formula & space group & system & functional & remark & result \\
\hline
amorphous InGaZnO4 (cooled at 3 K/ps) & - & O atom (bonded to 2 In, 1 Ga and 1 Zn; 2.87 Å from the defect) at an O vacancy holding two H (charge +2; as one H on metal and a hydroxyl; the missing O was bonded to 2 In and 1 Ga; nearest metals Ga at 1.9 Å, In at 2.0 Å, In at 2.3 Å, Ga at 3.3 Å and Zn at 3.6 Å) & LAK on r2SCAN geometries & such values missed their lab check; a learned potential made the glass & oxygen-17 quadrupolar coupling C_Q 2.40 MHz \\
La_Al substitutional defect in an Mo(110)/amorphous Al$_{2}$O$_{3}$/Mo(110) metal-insulator-metal stack & - & in the a-Al$_{2}$O$_{3}$ dielectric, 5.6 Å from the terminating plane of the electrode at interface 1, first shell of 4 O, density per area 8.9×10¹³ cm⁻² & HSE06 & one site in one model; includes a wider rearrangement of the stack; a hybrid's energy for a metal is a doubtful reference; not checked against measurements & formation energy at the electrode's Fermi level (against double hcp La and fcc Al) -1.34 eV \\
hydroxylated monoclinic ZrO$_{2}$($\bar{1}$11) facet bearing 4.5 bridging OH groups per square nanometer & - & reaction O-H* + HfCl4 → O-HfCl3* + HCl at a full inhibitor layer of acetylacetone (enol) (bound by Hacac + OH* → C5H7O2* + H2O; 3.0 per nm²), supercell area 1.33 nm², p$_{gas}$ = 10 Pa & transition-state theory on ωB97M-V//r2SCAN+rVV10 & not checked against measurements; from a constrained structure, not a true saddle; with estimated vibrations & activation energy of the reaction from the adsorbed state, from the local Arrhenius slope at 250 °C 0.19 eV; log10 k$_{fwd}$ (k$_{fwd}$ in s⁻¹, adsorbed reactant) at 250 °C 10.5; log10 of the reaction probability at 250 °C -3.1 \\
anatase TiO$_{2}$ & I4$_{1}$/amd, no. 141 & complex of a substitutional N impurity at the O site and interstitial H, charge 0, Cs symmetry, atom: the defect's N, with 1 H and 3 Ti as neighbours & r2SCAN & - & largest wavenumber from the one-atom partial Hessian (rest of the lattice frozen) 908 cm-1; ν̃_E (intermediate-stiffness axis, all other atoms fixed) 683 cm-1; Einstein-oscillator wavenumber ν̃_E for one atom vibrating along its axis of smallest force constant in an otherwise rigid lattice 487 cm-1 \\
gaseous GeH(SiH3) & - & name: hydrido(silyl)germanium & ωB97M-V//ωB97X-D3(BJ) & - & Ge 4p character of the excess-electron orbital in the relaxed anion 92 %; H 1s character of the excess-electron orbital in the relaxed anion 5 %; rms radius of the anion orbital holding the extra electron after geometry relaxation 2.0 Å \\
ZrO$_{2}$ in the tetragonal P42/nmc phase with 6.25% silicon substitution on the cation sublattice & - & in-plane lattice fixed to the polar phase's (001) plane at -1% biaxial strain, most stable orientation of this phase, one Zr$_{30}$Si$_{2}$O$_{64}$ special quasirandom structure & r2SCAN & not checked against measurements; the tetragonal cell is distorted, and is tetragonal only on average & shortest axis of the pseudocubic unit cell 5.009 Å; length of the middle pseudocubic axis 5.095 Å; largest pseudocubic lattice parameter 5.275 Å \\
PF$_{3}$ adsorbed on Rh(111) with an P precoverage of 5.1 nm⁻² & - & lateral cell area: 1.57 nm² & rev-vdW-DF2 & this method missed its lab check on clean surfaces; the surface itself rearranges; the clean surface's cell may differ in width & ΔE$_{ads}$ relative to the clean surface (positive = weaker adsorption) 0.36 eV \\
amorphous Al2O3 & - & reaction Al-O + NH3 → Al-NH2 + H-O of one molecule with one Al-O bond, at one 1.82 Å bond picked as typical, with the attacked Al bonded to 5 O, and the leaving O to 3 Al at angles of 118° and 132° to the bond & transition-state theory on r2SCAN+rVV10 & not checked against measurements; a learned potential made the glass; other bonds change too; includes the molecule's move from another atom, where it may react more easily; the attacked bond doesn't fully break; no tunnelling or back reaction & decadic logarithm of the kinetic prefactor in s⁻¹ with the zero-point vibrational term at 25 °C 15.0; decadic logarithm of the kinetic prefactor in s⁻¹ with the zero-point vibrational term at 400 °C 14.0; decadic logarithm of the kinetic prefactor in s⁻¹ with the zero-point vibrational term at 900 °C 13.7 \\
amorphous Si3N4 with 4.3 NH2 and 4.3 NH per nm² & - & etch step (*N)2(*NH)Si(NH2) + HF(g) → (*N)2(*NH)SiF + NH3(g) (HF replacing NH2, with a neighbouring group of the surface as the proton's relay), at the Si that starts bonded to N at 1.71, N at 1.71, N at 1.81 and N at 1.85 Å, whose 1.71 Å bond breaks, 1.16 nm² cell & rev-vdW-DF2//r2SCAN+rVV10 & r2SCAN+rVV10 missed its lab check on barriers; its edge-sharing tetrahedra may be unusually reactive; one patch of a glass that a learned potential made; one site of one small amorphous model; other bonds change too; the surface is metastable, as it has a lower form & activation barrier (from an intermediate) 1.20 eV; barrier height relative to the separated reactants 0.28 eV; reverse activation energy from an intermediate 1.48 eV \\
bare W(110) & - & NH3 adsorbed on a full inhibitor layer of acetylacetone (enol) (bound by Hacac → C5H7O2* + ½ H2; 2.7 per nm²), 1.48 nm² cell, gas at 10 Pa & transition-state theory on rev-vdW-DF2//r2SCAN+rVV10 & r2SCAN+rVV10 missed its lab check on layers' densities and losses & log10 θ$_{eq}$ of the intact molecule at 250 °C, neglecting reactions -9.8 \\
reaction HCHO(a) → CH$_{2}$(a) + O(a) on RhSi(011) in the MnP structure with Si termination (axes b < a < c) & - & - & RPBE//rev-vdW-DF2 & - & activation barrier relative to the adsorbed reactant 1.21 eV; E$_{a}$,app (from the gas-phase reactant) 0.25 eV \\
one F atom replacing one O atom in amorphous In-Ga-Zn oxide (In:Ga:Zn atomic ratio 2:1:3) & - & threefold O site in the pristine host, with Ga at 1.78 Å and Zn at 1.88 and 1.97 Å & r2SCAN & a learned potential made the glass; not checked against measurements; one site in one model & incorporation energy of ½F$_{2}$ into the O vacancy (initial charge 0, final charge +1, Fermi energy at the CBM, negative if exothermic) -4.52 eV; incorporation energy of ½F$_{2}$ into the O vacancy (initial charge +2, final charge +1, Fermi energy at the CBM, negative if exothermic) -4.25 eV \\